First-principles data

[HSE06-D3(BJ)//r²SCAN+rVV10] clean Si(001)-(2×1) surface, ε_xx = ε_yy = +1.5%, neutral Al atom on Si's site, 2.44 nm² cell (remark: r2SCAN+rVV10 missed its lab check; a bare dimer is flat rather than buckled in some state; its electronic state is in doubt; may include the trapping of the dopant's carrier; on this stretched face a flat dimer may be lower): ΔE_seg (L9 → L1, surface layer), <0 favourable = -1.44 eV, second-layer (first subsurface layer) segregation energy, referenced to the ninth layer, negative if favourable = -0.89 eV, segregation energy from the ninth to the third atomic layer (between the dimer rows), negative if favourable = -0.59 eV, segregation energy from the ninth to the third atomic layer (under a dimer row), negative if favourable = -0.91 eV, ΔE_seg (L9 → L4, trough site between dimer rows), <0 favourable = -0.50 eV, ΔE(9→6), negative when favorable = -0.23 eV
[r²SCAN+rVV10] clean Si(001) 2×1 surface, four-dimer cell, neutral In atom on Si's site, 1.18 nm² cell (remark: this method missed its lab check; may include the trapping of the dopant's carrier): ΔE_seg (L9 → L1, surface layer), <0 favourable = -1.58 eV, second-layer (first subsurface layer) segregation energy, referenced to the ninth layer, negative if favourable = -0.91 eV, segregation energy from the ninth to the third atomic layer (between the dimer rows), negative if favourable = -0.53 eV, segregation energy from the ninth to the third atomic layer (under a dimer row), negative if favourable = -0.92 eV, ΔE_seg (L9 → L4, trough site between dimer rows), <0 favourable = -0.32 eV, E_seg(9→4), site below a dimer row, negative = favourable = -0.26 eV